DFT results

BaTi$_2$As$_2$O(001) surface in #123, top layer half a plane of Ba, then As | r2SCAN meta-GGA | moment within spheres of topmost atoms (Ti) 0.44 μB
aluminum vanadate in #82, molybdenum substitutional on vanadium | r2SCAN with HSE06 band edges | emission width at 300 K (hole capture at charge 0) 0.81 eV
nickel pyrovanadate(010) surface in #14, top layer O (out of Ni$_2$O$_5$), then V, O, Ni$_2$O$_4$ (out of Ni$_2$O$_5$) and O | r2SCAN+U | filled surface states above valence top 0.16 eV | tensile surface stress averaged over directions 0.6 N/m
Ba3Ga4O9 in P-1 | r2SCAN meta-GGA | volume 16.8 Å³/atom
Ba$_6$SnNb$_4$O$_{18}$ in #166, hole self-trapping | r2SCAN meta-GGA | trapping energy 0.61 eV | level above valence band 1.99 eV | distortion energy 1.38 eV | hopping barrier 0.21 eV
CaAu$_2$GeSe$_4$ in #23 | r2SCAN+rVV10 | exfoliation energy 23.6 meV/Å² | exfoliation energy 138 meV/atom | layer ionisation energy 6.14 eV | layer electron affinity 3.74 eV
CaSn$_2$N$_2$(0001) surface in #166, top layer Sn, then N, from the bulk band edges | HSE06 hybrid DFT | electron affinity 3.89 eV
GaPoBr in #14, nickel substitutional on gallium | r2SCAN+rVV10 with HSE06 band edges (remark: further charges may be stable) | unpaired electrons (charge -1) 2 | unpaired electrons (charge -2) 1
Gd$_x$Y$_{1-x}$NbO$_4$ (x = 0.375) in #15, substitutionally disordered alloy | r2SCAN meta-GGA | mean sizes of spin moments in atomic spheres (Gd) 6.88 μB
In$_2$Te(10-10) surface in #164, top layer In, then Te | r2SCAN+rVV10 | tensile surface stress averaged over directions 0.3 N/m
lithium ditungstate in #2, magnesium substitutional on lithium, most favourable growth environment for this defect, position 2i, (x, y, z) = (0.14, 0.5, 0.77) | r2SCAN with HSE06 band edges (remark: further charges may be stable) | formation energy with Fermi level at valence band top (charge +1) -2.85 eV | formation energy with Fermi level at valence band top (charge 0) 0.85 eV
alpha-quartz silica in #154, carbon substitutional on silicon next to a magnesium substitutional on silicon | PBE0 (remark: C_Si–Mg_Si can rearrange into a lower defect) | transition level above valence band (0/-1) 2.89 eV | transition level above valence band (-1/-2) 3.70 eV